First-principles data

Sc2CO (space group R-3m, #166)
functional: r²SCAN
G: 128 GPa
modulus of elasticity: 308 GPa

Zn12Sc (space group I4/mmm, #139)
functional: r²SCAN
mass per unit volume: 7.21 g/cc
E_hull (compound itself excluded from the hull): -9 meV atom⁻¹
cohesive energy Ec: 1.82 eV per atom
Fermi-level density of states: 0.19 per eV per atom